First-principles data

Q: What does PET-OMat-S (machine-learned potential) give for Sb substituting for S (6-fold site) in Mg6ZrS8 (I4/mmm) (1 in 16)?
A: The energy of substitution is 4.23 eV.

Q: What does HSEsol give for the (101) Hf5Te4 surface (I4/m) (film thickness 14.1 Å)?
A: The density of states within about 0.2 eV of the Fermi energy is 0.458 states/eV per atom.

Q: What does PBEsol give for Ru substituting for Hf in tetragonal SrHfO3 (I4/mcm) (1 in 6)?
A: The energy of substitution is 7.91 eV.

Task: estimate the HSE06 result for a neutral magnesium-site vacancy (next to 1 Ga, 3 Mg and 12 Zn) in Mg3Zn8Ga (Cm) (vs. pure elements, 36 atoms/cell) (remark: doubtful: it includes the strain energy of another functional's geometry).
Answer: formation enthalpy 0.91 eV

Task: estimate the PBEsol result for the (100) surface of Ir2PdSi2 (P4/mbm) (7.0 Å film).
Answer: WF 5.07 eV

Q: What does BLYP give for a neutral Te-on-Sb antisite in a sheet of SnBiSbTe4 (28-atom cell) (remark: doubtful)?
A: The WF is 4.40 eV.

Q: What does PET-OMAD-S (machine-learned potential) give for the (11-20) Sn2Ge3SeTe4 surface (R3m) (film thickness 8.7 Å)?
A: The surface energy is 0.30 J m-2.

Q: What does r2SCAN give for a neutral antimony-site vacancy (next to 4 Ga) in ordered Ga0.5Al0.5Sb (P-4m2) (vs. pure elements, 48 atoms/cell)?
A: The formation enthalpy is 3.43 eV.

Q: What does LDA give for the (010) In2AlSb3 surface (Imm2) (film thickness 20.3 Å)?
A: The electron affinity χ is 4.32 eV.

Q: What does MS1 give for a neutral native sulfur interstitial in Zr4SnS8 (R-3m) (vs. pure elements, 26 atoms/cell) (remark: doubtful: it includes the strain energy of another functional's geometry)?
A: The formation enthalpy is 1.16 eV.

Q: What does SG4 give for strontium incorporated on the barium sublattice in BaAu2In (R-3m) (substitution level 1/8) (remark: doubtful: it includes the strain energy of another functional's geometry)?
A: The energy of substitution is 0.06 eV.

Task: estimate the PBEsol result for BaRa2Al3Si3H3 (R3).
Answer: V/N 21.2 A^3/atom

Task: estimate the r2SCAN result for niobium incorporated on the tantalum sublattice in TaRu3B (Pm-3m) (substitution level 1/8).
Answer: density of states within about 0.4 eV of the Fermi energy 0.286 states/eV per atom

Q: What does LDA give for indium incorporated on the zinc sublattice (site 3 of 3) in Mg3Cd2Zn3O8 (Pm) (substitution level 1/6) (remark: doubtful: it includes the strain energy of another functional's geometry)?
A: The energy of substitution is 0.28 eV.

Task: estimate the HISS result for V5MoFe2 (I4/mmm).
Answer: density of states within about 0.4 eV of the Fermi energy 0.385 states/eV per atom

Q: What does HISS+SOC give for the (11-20) LiLuSTe surface (P3m1) (film thickness 12.2 Å)?
A: The calculated minimum direct band gap is 3.092 eV.